Formula & Case & Functional & Remark & Result \\
\hline
SiH$_3$F* → SiH$_3$* + F* on the Ni/Si-terminated NiSi(010) surface (lattice parameters b < a < c) & - & harmonic transition-state theory on rev-vdW-DF2 & this method missed its lab check on barriers & log10(k$_f$/s⁻¹) at 200 °C 6.5; log10(k$_f$/s⁻¹) at 300 °C 7.6; log10(k$_f$/s⁻¹) at 400 °C 8.4; log10 of the probability of reaction per surface impingement from the gas at 300 °C -1.4 \\
CH$_3$C(CH$_3$)NCHCH* dissociation to CH$_3$C(CH$_3$)N* + C$_2$H$_2$* on Ni$_2$Al$_3$(10$\bar{1}$1)-Al & - & harmonic transition-state theory on r2SCAN+rVV10//rev-vdW-DF2 & the same calculation in rev-vdW-DF2 missed its lab check on barriers & log10(k$_f$/s⁻¹) at 200 °C 6.4; log10(k$_f$/s⁻¹) at 300 °C 7.9; log10(k$_f$/s⁻¹) at 400 °C 9.0; log10 of the reverse rate constant in s⁻¹ at 300 °C, per site at unit coverages -2.7 \\
conversion of adsorbed Pt(cod) and adsorbed O into adsorbed Pt and adsorbed cyclo[CH(O)CH$_2$CH$_2$CHCHCH$_2$CH$_2$CH] on platinum(111) & cod: 1,5-cyclooctadiene & harmonic transition-state theory on r2SCAN+rVV10//rev-vdW-DF2 & the same calculation in rev-vdW-DF2 missed its lab check on barriers; the saddle is only one stage's, and another may be higher; DFT didn't follow the whole path & log10 of the forward rate constant in site⁻¹ s⁻¹ at 200 °C and unit coverages -15.0; log10 of the forward rate constant in site⁻¹ s⁻¹ at 300 °C and unit coverages -10.3; log10 of the forward rate constant in site⁻¹ s⁻¹ at 400 °C and unit coverages -7.1; log10 of the reverse rate constant in s⁻¹ at 300 °C, per site at unit coverages 1.9 \\
reaction Mo(CH2CHCH2)Cp(CO)2* → MoCp(CO)2* + CH2CHCH2* on Mo(110) precovered with 11.4 O per nm² & 1.75 nm² cell & harmonic transition-state theory on rev-vdW-DF2 & this method missed its lab check on clean surfaces' barriers; the layer rearranges into a higher form than its reference, and a lower one may exist; the layer has a lower arrangement that the search missed; may be too fast, as any rise to the separated fragments isn't counted & log10(k$_f$/s⁻¹) at 200 °C 8.2; log10(k$_f$/s⁻¹) at 300 °C 8.9; log10(k$_f$/s⁻¹) at 400 °C 9.4 \\
dissociation of adsorbed Mo(NH$_3$)(PF$_3$)$_3$ into adsorbed Mo(NH$_2$)(PF$_3$)$_3$ and H on Mo/N-terminated β-Mo$_2$N(001) & - & harmonic transition-state theory on rev-vdW-DF2 & this method missed its lab check on barriers; only an estimate, as no saddle converged & log10(k$_f$/s⁻¹) at 200 °C 8.3; log10(k$_f$/s⁻¹) at 300 °C 8.9; log10(k$_f$/s⁻¹) at 400 °C 9.4; log10 of the reverse rate constant in s⁻¹ at 300 °C, per site at unit coverages -3.2 \\
reaction H2* → 2 H* on Si-terminated PtSi(011) (axes b < a < c) precovered with 11.4 F per nm² & 1.58 nm² cell & harmonic transition-state theory on RPBE//rev-vdW-DF2 & the surface itself rearranges; the layer rearranges into a lower form than its reference; an adsorbed state may be short-lived; the layer has a lower arrangement that the search missed; counts from the reactant's rearranged layer; the search may have missed a lower arrangement of the layer; may include a further rebuilding of the surface; the layer is metastable & log10(k$_f$/s⁻¹) at 200 °C -7.5; log10(k$_f$/s⁻¹) at 300 °C -4.4; log10(k$_f$/s⁻¹) at 400 °C -2.2 \\
TiF$_2$(a) → TiF(a) + F(a) on Al-terminated Al$_3$Ti(110) predosed to a coverage of 10.7 C atoms/nm² & 1.4 nm² cell & harmonic transition-state theory on rev-vdW-DF2 & this method missed its lab check on clean surfaces' barriers; the surface itself rearranges; the layer rearranges into a lower form than its reference; an adsorbed state may be short-lived; the layer has a lower arrangement that the search missed; the saddle has no imaginary mode on a rigid slab; counts from the reactant's rearranged layer; the top may be too high, as its layer is in a higher form than the reactant's; may include a further rebuilding of the surface; the saddle is mainly another motion than the bond's breaking & log10(k$_f$/s⁻¹) at 200 °C 5.8; log10(k$_f$/s⁻¹) at 300 °C 7.1; log10(k$_f$/s⁻¹) at 400 °C 8.0 \\
surface reaction CH$_2$CNCCH$_2$_ads → CH$_2$CNCCH_ads + H_ads on CoSi$_2$(110), Co/Si termination & - & harmonic transition-state theory on rev-vdW-DF2 & this method missed its lab check on barriers & log10(k$_f$/s⁻¹) at 200 °C 4.6; log10(k$_f$/s⁻¹) at 300 °C 6.0; log10(k$_f$/s⁻¹) at 400 °C 7.1; log10 of the reverse rate constant in s⁻¹ at 300 °C, per site at unit coverages 9.7 \\
the reaction Rh(C2H4)2(acac)* → Rh(CH3C(O)CHC(CH2)O)(C2H4)2* + H* on Rh(111) precovered with 10.2 H per nm² & 1.57 nm² cell, acac: acetylacetonate & harmonic transition-state theory on rev-vdW-DF2 & this method missed its lab check on clean surfaces' barriers; may be too fast, as any rise to the separated fragments isn't counted & log10(k$_f$/s⁻¹) at 200 °C 9.1; log10(k$_f$/s⁻¹) at 300 °C 9.8; log10(k$_f$/s⁻¹) at 400 °C 10.3 \\
surface reaction O$_3$_ads → O$_2$_ads + O_ads on Ir(111) with 2.9 × 10¹⁴ cm⁻² of preadsorbed PF$_3$ & 1.03 nm² cell & harmonic transition-state theory on optB88-vdW//rev-vdW-DF2 & the same calculation in rev-vdW-DF2 missed its lab check on clean surfaces' barriers; a stray imaginary mode, so a lower structure may lie near; an adsorbed state may be short-lived; it may split as it lands; no saddle, as the path falls straight to the products & log10(k$_f$/s⁻¹) at 200 °C 12.3; log10(k$_f$/s⁻¹) at 300 °C 12.3; log10(k$_f$/s⁻¹) at 400 °C 12.3 \\
reaction Ru(CH2CHCHCH2)(PhEt)* → Ru(cyclo[C(CHCH3)CHCHCHCHCH])(CH2CHCHCH2)* + H* on Ru(0001) precovered with 7.5 H per nm² & 1.59 nm² cell, PhEt: ethylbenzene & harmonic transition-state theory on RPBE//rev-vdW-DF2 & a bond is so stretched that an adsorbate may be little more than its pieces; may be too fast, as any rise to the separated fragments isn't counted & log10(k$_f$/s⁻¹) at 200 °C 6.1; log10(k$_f$/s⁻¹) at 300 °C 7.1; log10(k$_f$/s⁻¹) at 400 °C 7.9 \\
reaction TiCpCl3* + SiCl3* → TiCpCl2* + SiCl4* on Si-terminated C49-TiSi2(021) (axes a < c < b) & - & harmonic transition-state theory on r2SCAN+rVV10//rev-vdW-DF2 & the same calculation in rev-vdW-DF2 missed its lab check on barriers; an adsorbed state has a lower form, perhaps behind a barrier; a lower path, on which other bonds change too, may exist & log10 of the forward rate constant in site⁻¹ s⁻¹ at 200 °C and unit coverages -8.6; log10 of the forward rate constant in site⁻¹ s⁻¹ at 300 °C and unit coverages -5.0; log10 of the forward rate constant in site⁻¹ s⁻¹ at 400 °C and unit coverages -2.5 \\
reaction Ni(dmap)2* → Ni(CH3N(CH3)CH2C(CH3)O)(dmap)* + H* on Al/Ni-terminated NiAl(110) precovered with 2.4 CH3 per nm² & 1.64 nm² cell, dmap: 1-dimethylamino-2-propoxide & harmonic transition-state theory on rev-vdW-DF2 & this method missed its lab check on clean surfaces' barriers; may be too fast, as any rise to the separated fragments isn't counted & log10(k$_f$/s⁻¹) at 200 °C 0.8; log10(k$_f$/s⁻¹) at 300 °C 2.9; log10(k$_f$/s⁻¹) at 400 °C 4.4 \\
reaction Ru(chd)(CO)3* → Ru(cyclo[CH2CHCHCHCHCH])(CO)3* + H* on Al-terminated RuAl(100) precovered with 22.3 Ru per nm² & 1.61 nm² cell, chd: 1,3-cyclohexadiene & harmonic transition-state theory on RPBE//rev-vdW-DF2 & the surface itself rearranges; may include the slab's own magnetism; the layer rearranges into a higher form than its reference, and a lower one may exist; an adsorbate's ring lies on the surface, and has nearly left its metal; it may split as it lands; the program warned about an electronic state; the search may have missed a lower arrangement of the layer; may be too fast, as any rise to the separated fragments isn't counted; further bonds break past the saddle & log10(k$_f$/s⁻¹) at 200 °C 7.9; log10(k$_f$/s⁻¹) at 300 °C 8.8; log10(k$_f$/s⁻¹) at 400 °C 9.4 \\
the reaction Co(acac)2* → Co(acac)* + acac* on Co/Si-terminated CoSi(100) precovered with 14.1 Si per nm² & 1.56 nm² cell, acac: acetylacetonate & harmonic transition-state theory on optB88-vdW//rev-vdW-DF2 & the same calculation in rev-vdW-DF2 missed its lab check on clean surfaces' barriers; the surface itself rearranges; an adsorbed state may be short-lived; DFT didn't follow the whole path; may be too fast, as any rise to the separated fragments isn't counted & log10(k$_f$/s⁻¹) at 200 °C 5.8; log10(k$_f$/s⁻¹) at 300 °C 7.2; log10(k$_f$/s⁻¹) at 400 °C 8.1 \\
reaction Ta(NH3)(Cp)* → Ta(Cp)* + NH3* on N-terminated ε-TaN(10-11) & - & harmonic transition-state theory on rev-vdW-DF2 & this method missed its lab check on barriers; the barrier may be far too high, as the path may not begin at the reactant's lowest pose & log10(k$_f$/s⁻¹) at 200 °C 5.5; log10(k$_f$/s⁻¹) at 300 °C 7.1; log10(k$_f$/s⁻¹) at 400 °C 8.3; log10 of the reverse rate constant in s⁻¹ at 300 °C, per site at unit coverages 0.8 \\
surface step CH$_3$NH* → CH$_3$* + NH* on molybdenum/silicon-terminated tetragonal MoSi$_2$(110) & - & harmonic transition-state theory on RPBE//rev-vdW-DF2 & - & log10(k$_f$/s⁻¹) at 200 °C -3.7; log10(k$_f$/s⁻¹) at 300 °C -0.7; log10(k$_f$/s⁻¹) at 400 °C 1.4; log10 of the reverse rate constant in s⁻¹ at 300 °C, per site at unit coverages -5.1 \\
cleavage of AlCl3* into AlCl2* + Cl* on an Al3Ta(110) slab terminated by Al and pre-covered by 8.6 CH3O per nm² & 1.4 nm² cell & harmonic transition-state theory on RPBE//rev-vdW-DF2 & the surface itself rearranges; the layer rearranges into a lower form than its reference; it may split as it lands; the saddle has no imaginary mode on a rigid slab; counts from the reactant's rearranged layer; the top may be too high, as its layer is in a higher form than the reactant's; may be too fast, as any rise to the separated fragments isn't counted; the reactant is unbound in this method, so this means little & log10(k$_f$/s⁻¹) at 200 °C -25.5; log10(k$_f$/s⁻¹) at 300 °C -19.3; log10(k$_f$/s⁻¹) at 400 °C -14.9 \\
the reaction CHCCHCHCC* → CCHCHCC* + CH* on Al-terminated D023-ZrAl3(110) & - & harmonic transition-state theory on rev-vdW-DF2 & this method missed its lab check on barriers & log10(k$_f$/s⁻¹) at 200 °C 2.2; log10(k$_f$/s⁻¹) at 300 °C 4.1; log10(k$_f$/s⁻¹) at 400 °C 5.5; log10 of the reverse rate constant in s⁻¹ at 300 °C, per site at unit coverages 4.2 \\
reaction Al(iPr-amd)(CH3)2* → Al(CH3)2* + iPr-amd* on Al/Cu-terminated θ-CuAl2(101) & iPr-amd: N,N'-diisopropylacetamidinate & harmonic transition-state theory on RPBE//rev-vdW-DF2 & the reactant is unbound in this method, so this means little & log10(k$_f$/s⁻¹) at 200 °C 10.9; log10(k$_f$/s⁻¹) at 300 °C 11.2; log10(k$_f$/s⁻¹) at 400 °C 11.5 \\
reaction H2* + Cl* → HCl* + H* on Ni-terminated δ-Ni2Si(100) (axes b < a < c) precovered with 5.7 Cl per nm² & 1.05 nm² cell & harmonic transition-state theory on rev-vdW-DF2 & this method missed its lab check on clean surfaces' barriers & log10 of the forward rate constant in site⁻¹ s⁻¹ at 200 °C and unit coverages 2.6; log10 of the forward rate constant in site⁻¹ s⁻¹ at 300 °C and unit coverages 4.4; log10 of the forward rate constant in site⁻¹ s⁻¹ at 400 °C and unit coverages 5.6 \\
the reaction SiClF2* → SiClF* + F* on Si-terminated HfSi(210) (axes b < c < a) & - & harmonic transition-state theory on r2SCAN+rVV10//rev-vdW-DF2 & the same calculation in rev-vdW-DF2 missed its lab check on barriers & log10(k$_f$/s⁻¹) at 200 °C 8.6; log10(k$_f$/s⁻¹) at 300 °C 9.4; log10(k$_f$/s⁻¹) at 400 °C 9.9; log10 of the reverse rate constant in s⁻¹ at 300 °C, per site at unit coverages 9.3 \\
CH$_3$CH$_2$I(a) → C$_2$H$_5$(a) + I(a) on the Cu(111) facet & - & harmonic transition-state theory on r2SCAN+rVV10//rev-vdW-DF2 & the same calculation in rev-vdW-DF2 missed its lab check on barriers; a structure isn't fully relaxed & log10(k$_f$/s⁻¹) at 200 °C 13.0; log10(k$_f$/s⁻¹) at 300 °C 13.1; log10(k$_f$/s⁻¹) at 400 °C 13.1; log10 of the reverse rate constant in s⁻¹ at 300 °C, per site at unit coverages 4.1; log10 of the probability of reaction per surface impingement from the gas at 300 °C 0.0 \\
the reaction SiH3N(CH3)2* → SiH2N(CH3)2* + H* on Si-terminated Mo3Si(110) precovered with 16.3 O per nm² & 1.35 nm² cell & harmonic transition-state theory on RPBE//rev-vdW-DF2 & the surface itself rearranges; the layer rearranges into a lower form than its reference; it may split as it lands; counts from the reactant's rearranged layer; the top may be too high, as its layer is in a higher form than the reactant's; the search may have missed a lower arrangement of the layer; may include a further rebuilding of the surface; may be too fast, as any rise to the separated fragments isn't counted & log10(k$_f$/s⁻¹) at 200 °C -1.2; log10(k$_f$/s⁻¹) at 300 °C 1.3; log10(k$_f$/s⁻¹) at 400 °C 3.1 \\